| crystal | symmetry | theory | largest local moment [μ_B] | μ_0M [T] |
|---|---|---|---|---|
| Ca3Co16VO32 (calcium cobalt vanadium oxide) | P1, No. 1 | r2SCAN+U | 1.84 | 0.00 |